{"compound": "Ag2BrI", "space_group": "C2/m", "system": "(100) surface, 6.4 Å film", "method": "GGA-PBE", "remark": "doubtful: the cells may differ in a second way, such as a distortion that only some of them made, so their differences needn't come from the stated change", "surface energy [J/m2]": 0.07}
{"compound": "MnCoPtNi", "space_group": "Pmm2", "system": "(110) surface plane, 8.5 Å thick layer", "method": "GGA-PBEsol", "density of states within about 0.2 eV of the Fermi level [states/eV per atom]": 1.135, "spin polarisation near the Fermi level [%]": -36.22, "largest spin moment on one atom [μB]": 3.680}